According to HISS, one Si atom replacing C in the vicinity of the SiO2/4H-SiC(11-20) interface (at a depth of 6.8 Å in the 4H-SiC from interface 2, site bound to 4 Si) (remark: one site in one model; one charge is only metastable; the same calculation in HSE06 missed its lab check) has a Fermi level above the 4H-SiC VBM at which charge states +2 and +1 have equal formation energy of -0.07 eV.